First-principles data

## N2H4 adsorbed on F-terminated Si(100)-(2×1) with one F per dimer atom, associative (non-dissociative) adsorption at 0.85 nm⁻²
rev-vdW-DF2//r2SCAN+rVV10 results
remark: not checked against measurements
adsorption energy (negative if bound): -0.71 eV

## the gas-phase dissociative electron attachment e⁻ + TeH(vinyl) → TeH⁻ + C2H3
PBE0-D3(BJ)//ωB97X-D3(BJ) results
remark: not checked against measurements
thermochemical threshold energy at 0 K: 0.59 eV

## β-Si3N4(10-10) with 4.5 NH2 and 4.5 NH per nm², C atom (in C6H18HfN3; bonded to 3 H and N; one of 6 alike) of the adsorbed product of the step N-H* + Hf(NMe2)4 → N-Hf(NMe2)3* + HNMe2, coverage 0.76 per nm²
r2SCAN ΔSCF on r2SCAN+rVV10 geometries results
remark: its lab check passed, but had no case like this; the product may have lower forms
core-level C 1s binding energy (from the vacuum level of the adsorbate-free surface, calibrated to one measured line): 289.46 eV

## pair of neutral Ge and Hg atoms in vacuum, interaction energy as a fraction of the bare internuclear repulsion, lowest state identified
scalar-relativistic r2SCAN results
remark: not checked against measurements
screening function (0.35 Å apart): 0.0839
screening function (0.4 Å apart): 0.0659
screening function (0.45 Å apart): 0.0524
screening function (0.5 Å apart): 0.0417
screening function (0.6 Å apart): 0.0263
screening function (0.7 Å apart): 0.0173